Calculated properties

| crystal | symmetry | case | functional | remark | result |
|---|---|---|---|---|---|
| diamond cubic Si | Fd-3m | Sb on Si's site next to Zn on Si's site, charge 0, spin 1/2, about Cs symmetry, nucleus: Si with 3 Si at 2.33 to 2.36 Å and 1 Zn at 2.40 Å, with the most spin, mean of 2 alike | PBEsol on HSE06 geometries | probably depends on the cell's size | net spin on the atom (in its Voronoi cell) 0.104 electrons |
| 4H-silicon carbide | - | As$_\text{Si}$–H$_\text{i}$, 4H polytype, charge +1, spin 1/2, on the quasi-cubic site of Si, about Cs symmetry, nucleus: Si with 4 C at 1.87 to 1.89 Å, 3.04 Å from the atom with the most spin, mean of 2 alike | r2SCAN on HSE06 geometries | this charge is never the stable one | net spin on the atom (in its Voronoi cell) 0.018 electrons |
| monoclinic hafnia | P2$_1$/c | Al$_\text{Hf}$–F$_\text{O}$, charge +1, spin 1/2, on the O site with 3 Hf at a mean 2.08 Å, about C1 symmetry, nucleus: F with 2 Hf at 2.21 Å and 1 Al at 2.35 Å, part of the defect, 2.63 Å from the atom with the most spin | DFT-HSE06 | a lower, rearranged state exists | net spin on the atom (in its Voronoi cell) 0.003 electrons; net p spin on the atom (in its PAW sphere) 0.003 electrons |
| alpha-quartz silicon dioxide | - | Si$_\text{i}$, charge +3, spin 1/2, about C1 symmetry, nucleus: Si with 3 O at 1.58 to 1.78 Å and 1 Si at 2.61 Å, part of the defect and with the most spin | PBEsol on HSE06 geometries | this charge is never the stable one | net spin on the atom (in its Voronoi cell) 0.592 electrons |